We ran PBEsol on ordered Mg0.5Hg0.25Zn0.25Te0.75S0.25 (Cm) (remark: doubtful) and found that its mean clamped-ion dielectric constant is 7.793 and its static refractive index n(0) averaged over directions is 2.792.